DFT results

Compound  Symmetry  Theory  Heat of formation [eV atom⁻¹]
InAlS3  #155  LDA  -0.95
BiTaO4  I41/amd  SevenNet-0 (machine-learned potential)  -2.16